Computed values

## NiAs-type AlP in P63/mmc, (11-20) surface, 7.2 Å film
r²SCAN+D4 results
remark: doubtful: it includes the strain energy of another functional's geometry
surface energy: 0.79 J/m^2

## Al2MnPd in P4/mmm, #123
DFT (PBEsol) results
lowest Γ-point phonon frequency excluding acoustic modes (imaginary reported as negative): 128.3 cm⁻¹

## LaMgRhSi2 in I-4m2, #119, (100) face, 4.1 Å thin film
PET-OMat-S (machine-learned potential) results
surface energy: 1.10 J/m^2

## LaRhSi2 in P2_1/m, #11, neutral Si vacancy (V_{Si}) (6-fold site), 32-atom supercell, referenced to the pure elements
r2SCAN meta-GGA results
formation energy E_f: 1.33 eV

## Ag2Cu7 in P-31m, #162, neutral Ag vacancy (V_{Ag}), Ag-rich environment, 27 atoms per supercell
r²SCAN+D4+SOC results
remark: doubtful: it includes the strain energy of another functional's geometry
formation energy E_f: 0.56 eV

## In7As5Sb2 in Cm, S substituting for As (site 1 of 5), 1 in 15
DFT (PBEsol) results
remark: doubtful
substitution energy: -0.28 eV

## ThRh2B2C in I4/mmm
MACE-MPA-0 (machine-learned potential) results
lowest Γ-point phonon frequency excluding acoustic modes (imaginary reported as negative): 77.98 cm⁻¹

## AlCa2O6Ru in Fm-3m, #225
DFT-LDA results
remark: not the ground state
electronic DOS in a window of about ±0.4 eV centered on the Fermi energy: 0.475 states/eV per atom
spin polarisation of the electronic states near the Fermi level: -0.38 %
maximum spin magnetic moment on a single atom: 0.244 μB

## Mg3Pt3Zn2 in P6_3/mcm, #193, Hg incorporated on the Zn sublattice (Hg_{Zn}), 1/8 substitution
GAM results
substitution energy: 1.44 eV

## MnTa2W, (100) surface slab, ~9 Å slab cut parallel to {110} of the cubic parent structure, with Cu occupying the outermost Mn sites
HSE12s+SOC results
electronic DOS in a window of about ±0.2 eV centered on the Fermi energy: 0.554 states/eV per atom

## Ag3Ca2Mg in P-3m1, #164, (10-10) face, 13.0 Å thin film
vdW-DF2 results
remark: doubtful: it includes the strain energy of another functional's geometry
surface energy: 0.77 J/m^2

## BaBr6Ca2 in P-31m, #162
DFT (PBEsol) results
calculated largest energy gap near the Fermi level: 4.697 eV
calculated E_LUMO − E_HOMO: 4.697 eV

## Y2Mo2Ge2C in C2/m, (100) surface, 13.7 Å film
HSE06 hybrid DFT results
vacuum work function: 3.40 eV

## YSI, Se substituting for S in a sheet, 1 in 12
HSEsol results
electron affinity: 3.61 eV

## Au2ErIn in Fm-3m, #225
vdW-DF-cx+U results
total magnetic moment per atom: 0.75 μB/atom

## Al3InN8Sc4 in R3m, #160
HSE06 hybrid DFT results
formation energy per atom: -1.42 eV per atom